Al3Co4Ir4Rh (P2/m, no. 10) was studied in DFT (PBEsol), where its volume equals 13 Å³ per atom.
Ba3La6CoCu2 (P-31m) (P-31m order with 67% unlike pairs) was studied in r2SCAN meta-GGA, where its volume equals 39 Å³ per atom.